Simulation summary

We ran r2SCAN on LaZnF5 (C2/c) and found that its formation energy from the elements is -3.58 eV atom⁻¹.
We ran r²SCAN + spin-orbit coupling on K<sub>2</sub>PbAs<sub>2</sub>O<sub>7</sub> (R32) and found that its hole-band spin splitting is 0.00 meV, its conduction-electron spin splitting is 22 meV and its CB spin-splitting coefficient α is 0.36 eV Å.
When La<sub>12</sub>Co<sub>5</sub>In (Immm) is calculated with r2SCAN, the magnetization M is 0.04 μB per atom.
We ran r²SCAN+U shifted to the HSE06 gap on PbMnPuO<sub>5</sub> (C2/c) and found that its refractive index at 589 nm in a direction 57° from the a axis is 2.60, its refractive index (589 nm, 31° from c) is 3.22 and its refractive index at 589 nm for light polarized along b is 3.42.
When the 193Ir Mössbauer spectrum of SrNbIr2Al (I-4m2) is calculated with r2SCAN, the δ<sub>IS</sub> (Ir, rel. to Ir metal) is 2.19 mm/s.
When spinel Cu<sub>2</sub>GeO<sub>4</sub> is calculated with r2SCAN, the energy separation to the next valence band of the same spin is 0.00 eV.
We ran r²SCAN+rVV10 shifted to the HSE06 gap on K<sub>5</sub>CuO<sub>2</sub>S (P4/mmm) and found that its ordinary refractive index at 589 nm is 1.77 and its refractive index n<sub>c</sub> at 589 nm is 1.79.
We ran r2SCAN on YRh4In3 (R-3m) and found that its plasma energy is 3.49 eV, its root-mean-square Fermi velocity is 4.41 ×10⁵ m/s, its ρ·λ is 21.2 ×10⁻¹⁶ Ω m², its minimum unscreened plasma frequency is 2.54 eV, its Drude plasma energy (maximum over directions) is 3.88 eV and its resistivity–mean free path product along the best axis is 17.6 ×10⁻¹⁶ Ω m².
When K3CeBi3S8 (R-3m) is calculated with r²SCAN+rVV10 shifted to the HSE06 gap, the computed absorption onset relative to the band gap is 0.28 eV, the lowest photon energy with direct absorption coefficient α<sub>dir</sub> ≥ 10 μm⁻¹ is 3.22 eV, the direct contribution to the absorption coefficient at 589 nm is 0.00 per μm and the ideal solar cell efficiency for a 0.5 μm thick absorber with direct absorption only is 11.5 %.
We ran r2SCAN on PaOsPO (P4/nmm) and found that its atomic volume is 15.1 Å3/atom.
When GdAlCl<sub>6</sub> (C2) is calculated with r²SCAN+rVV10, the formation energy from the elements is -2.22 eV atom⁻¹.
We ran r2SCAN on NiPd3Se4 (P42/m) and found that its average Bader volume of Ni is 13.5 Å^3, its average Bader volume of Pd is 19.2 Å^3 and its average Bader volume of Se is 21.0 Å^3.
When CrNbSe<sub>4</sub> (P-6m2) is calculated with r²SCAN+rVV10, the Cr-site V<sub>zz</sub> is -4.81 ×10²¹ V/m², the asymmetry parameter of the electric field gradient at Cr is 0.44, the absolute value of eQV_zz/h at the chromium nucleus is 17.4 MHz, the max. NQR freq. (Cr) is 9.00 MHz, the Nb-site V<sub>zz</sub> is -7.67 ×10²¹ V/m² and the asymmetry parameter of the electric field gradient at Nb is 0.04.
When BaCaLaBiO6 (P42/nnm) is calculated with r2SCAN, the computed minimum direct band gap is 2.90 eV and the computed electronic band gap E<sub>g</sub> with SOC included is 2.86 eV.
When Fe<sub>7</sub>Ni<sub>2</sub> (P-3m1) is calculated with r2SCAN, the atomic volume is 11.6 Å3/atom.
We ran r2SCAN on LaYNi<sub>2</sub>Al<sub>4</sub> (Amm2) and found that its bulk modulus K is 87 GPa.